Computed values

r2SCAN meta-GGA predicts that MgZr4Ag [P4/mmm, no. 123] has a density of states within about 0.2 eV of the Fermi level of 0.831 states/eV per atom, a Drude plasma energy (mean over directions) of 3.333 eV, a Drude plasma energy (in the basal plane) of 3.223 eV, a Drude plasma energy (along c) of 3.541 eV, a resistivity times mean free path, ρλ (mean over directions) of 18.49 10⁻¹⁶ Ω m² and a resistivity times mean free path, ρλ (in the basal plane) of 18.78 10⁻¹⁶ Ω m².
HSE06 hybrid DFT predicts that Ta5W [P-3m1, no. 164] (at 4 GPa) has a density of states within about 0.2 eV of the Fermi level of 0.798 states/eV per atom.
OFR2 predicts that trigonal BaSi2 (at 4 GPa) (remark: doubtful) has a density of states within about 0.2 eV of the Fermi level of 0.347 states/eV per atom.
SCAN predicts that NbRuZn2 [P4/mmm, no. 123] has a density of states within about 0.2 eV of the Fermi level of 0.601 states/eV per atom and a mean Fermi velocity of 5.553 10⁵ m/s.
DFT-LDA predicts that Au7Rh [Fm-3m, no. 225] (fixed Ir7Rh cell) has a density of states within about 0.2 eV of the Fermi level of 0.447 states/eV per atom.
HSE06 hybrid DFT gives HfW2C3 [P-3m1, no. 164] (fixed HfNb2C3 cell) a density of states within about 0.2 eV of the Fermi level of 0.419 states/eV per atom.
OFR2 predicts that Sn2AsI [R-3m, no. 166] has a density of states within about 0.2 eV of the Fermi level of 0.109 states/eV per atom.
DFT-LDA predicts that WMoSi3C5 [R3m, no. 160] has a density of states within about 0.2 eV of the Fermi level of 0.323 states/eV per atom.
DFT (PBEsol) predicts that Ta3MoCo2 [Fmm2] has a density of states within about 0.2 eV of the Fermi level of 0.887 states/eV per atom, a Drude plasma energy (mean over directions) of 3.199 eV and a resistivity times mean free path, ρλ (mean over directions) of 13.74 10⁻¹⁶ Ω m².
DFT-LDA predicts that TiCuB [Cmcm, no. 63] has a density of states within about 0.2 eV of the Fermi level of 0.345 states/eV per atom.
HSE06 hybrid DFT gives In2AgZn [Pm, no. 6] a density of states within about 0.2 eV of the Fermi level of 0.288 states/eV per atom.
r2SCAN+rVV10 gives HfTiCoNi [Amm2, no. 38] (fixed HfZrCoNi cell) a density of states within about 0.2 eV of the Fermi level of 0.906 states/eV per atom and a mean Fermi velocity of 2.529 10⁵ m/s.
HISS+SOC predicts that TiAgCu2 [Fm-3m, no. 225] has a density of states within about 0.2 eV of the Fermi level of 0.615 states/eV per atom and a mean Fermi velocity of 4.391 10⁵ m/s.
optB88-vdW predicts that HfZrPdZn [P4mm, no. 99] has a density of states within about 0.2 eV of the Fermi level of 0.867 states/eV per atom and a mean Fermi velocity of 2.931 10⁵ m/s.
MS0 predicts that Sc3As2S [Immm, no. 71] (biaxially strained by -3% in the (100) plane) (remark: doubtful: the average over energy may be far from the value at the Fermi level itself, and can even change the other way) has a density of states within about 0.2 eV of the Fermi level of 0.272 states/eV per atom.
rev-vdW-DF2 gives TiMoZn4 [P4/mmm, no. 123] a density of states within about 0.2 eV of the Fermi level of 0.500 states/eV per atom.
HSE06 hybrid DFT predicts that Rh2PtAl3 [P4/mmm, no. 123] has a density of states within about 0.2 eV of the Fermi level of 0.325 states/eV per atom.
HSE06 hybrid DFT gives PdAuNiSn2 [P3m1, no. 156] (biaxially strained by +1% in the (10-10) plane) a density of states within about 0.2 eV of the Fermi level of 0.268 states/eV per atom, an energy relative to the unstrained cell of 1.911 meV/atom and a mean in-plane stress, positive in tension of 1.546 GPa.
HISS gives ZrVCSi [P-3m1, no. 164] (fixed TiVCSi cell) a density of states within about 0.2 eV of the Fermi level of 0.276 states/eV per atom.
r2SCAN meta-GGA predicts that Co4NiAu [P4/mmm, no. 123] has a density of states within about 0.2 eV of the Fermi level of 0.823 states/eV per atom, a spin polarisation near the Fermi level of -70.97 %, a shear modulus (Hill average) of 76.55 GPa, a Young's modulus (Hill average) of 202.2 GPa, an elastic constant C11 of 334.6 GPa and an elastic constant C12 of 107.0 GPa.
BEEF-vdW gives HfTaNbC3 [Imm2, no. 44] (-1.5% strain along the [100] axis, no transverse cell relaxation) a density of states within about 0.2 eV of the Fermi level of 0.299 states/eV per atom.
LDA+SOC predicts that VTa2 [P-3m1] (on the lattice of VMo2) has a density of states within about 0.2 eV of the Fermi level of 1.370 states/eV per atom and a mean Fermi velocity of 3.256 10⁵ m/s.
HSE06 hybrid DFT predicts that fluorite-type CoSi2 ([111] axis strained uniaxially by -1%) has a density of states within about 0.2 eV of the Fermi level of 0.258 states/eV per atom, a mean Fermi velocity of 9.777 10⁵ m/s, an energy relative to the unstrained cell of 0.962 meV/atom and a uniaxial stress, positive in tension of -2.655 GPa.
r2SCAN meta-GGA gives Ga3Al2N3P2 [R3m, no. 160] (fixed Ga3Al2N3As2 cell) a density of states within about 0.2 eV of the Fermi level of 0.067 states/eV per atom.